Simulation summary

compound; space group; functional; remark; enthalpy of formation [eV per atom]
AlB3N3P; Cm, No. 8; HSE06; doubtful: it includes the strain energy of another functional's geometry; -0.70